DFT results

A pair made of a Ga atom occupying an Al lattice site and a C atom occupying a N lattice site (Ga_{Al}–C_{N}) in wurtzite AlN in P63mc (trigonal C_3v center, charge q = -1) was studied in DFT-r2SCAN, where its mean distance from C to 3 Al neighbours (for the defect's C) equals 1.889 Å and its net spin moment equals 0 μB.